Simulation summary

AlCuOS [P2_1/c] | HSE06 hybrid DFT | calculated band gap: 2.4 eV
Mg2CdTe3 [Cc], start: r²SCAN | GW (G₀W₀@r2SCAN) | calculated band gap: 3.2 eV
MoZn [Fd-3m] | HSE06 hybrid DFT | calculated band gap: 0.0 eV
Au3HoN20O56 [P-1] | HSE06+D3 (remark: 4f levels left out) | calculated band gap: 3.5 eV
Pt3In2Bi [Cmcm] | HSE06 with spin-orbit coupling | calculated band gap: 0.0 eV
KNa2Sb [Fm-3m] | HSE06 hybrid DFT | calculated band gap: 1.5 eV; vs observed: band gap 1.0 eV
Ge2K2O7Zr [C2/c] | HSE06 hybrid DFT | calculated band gap: 6.0 eV
Co2SiZn [Fm-3m] | GGA-PBEsol | calculated band gap: 0.0 eV
CO2 [P4_2/mnm] | DD-RSH-CAM | calculated band gap: 12.2 eV
Ca2P3Sr2 [C2/m] | r2SCAN+rVV10 | calculated band gap: 1.1 eV
PbTe4Y2 [P2/m] | r2SCANh | calculated band gap: 1.9 eV
Ga6In3Se8 [Pm], no spin | r2SCAN meta-GGA | calculated band gap: 0.0 eV
La2SbI2 [P-3m1] | vdW-DF3-opt2 | calculated band gap: 0.0 eV
Ga2SeS [P-3m1] | G0W0 with spin-orbit coupling | calculated band gap: 2.6 eV
GeO8Ti3 [C222] | G0W0 with spin-orbit coupling | calculated band gap: 4.2 eV
CuSbZn [F-43m] | r2SCAN meta-GGA | calculated band gap: 0.0 eV